Simulation summary

r2SCAN on r2SCAN+rVV10 geometries run on slab model of the orthorhombic Pca21 HfO₂ (111) surface (free-standing, 10 cation layers), P along c, adsorption of 1 OH⁻ on the P+ surface and 1 H⁺ on the P− surface per 45 Å² (remark: not checked against measurements; sensitive to the arrangement of H) finished: ΔE_vac (P+ surface minus P− surface) = 0.84 eV
PBEsol on r2SCAN+rVV10 geometries run on a free-standing (111) film of 5 cation layers cut from polar orthorhombic (Pca21) Hf0.5Zr0.5O2, polar axis c, Hf and Zr in alternate planes, with 2 × (O replaced by NH) on each face per 45 Å² cell (remark: not checked against measurements; sensitive to the arrangement of H) finished: ΔE_vac (P+ surface minus P− surface) = -1.22 eV
r2SCAN on r2SCAN+rVV10 geometries run on slab model of the orthorhombic Pca21 ZrO₂ (101) surface (free-standing, 4 cation layers), polar c axis, bare surfaces (remark: not checked against measurements; it may have no barrier to the lower form; only metastable) finished: ΔE_vac (P+ surface minus P− surface) = -0.99 eV
r2SCAN+rVV10 run on free-standing wurtzite (P6_3mc) AlN(0001) slab with 2 cation layers, 2×2 supercell, 3 OH⁻ adsorbed on the positive surface and as many H⁺ on the negative surface per 33 Å² cell (remark: not checked against measurements; it may have no barrier to the lower form; sensitive to the arrangement of H; only metastable) finished: ΔE_vac (P+ surface minus P− surface) = 2.13 eV